We ran HSE06 on a (100) surface slab of RuIn3 (roughly 10 Å in thickness, outermost In sites occupied by Tl) (remark: doubtful: this k-mesh is coarse for a metal) and found that its E_vac − E_F is 3.97 eV. We ran HSE06 on a (010) surface slab of Y6C2NTe3 (~11 Å thick ({11-20} of the parent hexagonal lattice), outermost Te replaced by S) and found that its E_vac − E_F is 2.91 eV. When the (001) monoclinic Hf2CoAu surface (P21/m) (film thickness 12.2 Å) is calculated with PBEsol, the E_vac − E_F is 3.27 eV. We ran PBEsol on the (10-10) surface of SrPtIn (P-62m) (19.7 Å film) and found that its E_vac − E_F is 2.59 eV.